First-principles data

Q: What does GGA-PBEsol give for PtGa in P213?
A: The N(E) within ~0.2 eV of E_F is 0.233 states/eV per atom.

Task: estimate the GGA-PBE result for Ga2NAs in R3m.
Answer: N(E) within ~0.2 eV of E_F 0.137 states/eV per atom and mean Fermi velocity ⟨v_F⟩ 4.139 10⁵ m/s